Calculated properties

Q: What does DFT-PBE give for Sn2CO6 (space group C222)?
A: The electron effective mass is 0.40 mₑ.

Q: What does DFT (LDA) give for MoSTe (space group R3m) (at 1 GPa) (remark: without LO-TO splitting)?
A: The maximum zone-center phonon frequency (no LO-TO splitting) is 426 cm^-1.

Task: estimate the GW (G0W0 from PBE) result for orthorhombic In2AlGaP3As (space group Pmm2, no. 25) (at 3 GPa).
Answer: calculated smallest direct gap 1.750 eV

Q: What does DFT-PBE give for MgO (-2.4% biaxial strain in the (001) plane)?
A: The electron effective mass is 0.35 mₑ.